DFT results

* Co1 Fe2 Rh1 in P4/mmm, No. 123: r²SCAN largest site-resolved magnetic moment 3.40 μB, saturation magnetization 2.16 T, magnitude of the spin polarization at the Fermi level 56 %, energy advantage of parallel spin alignment over the best alternative arrangement 45 meV per magnetic atom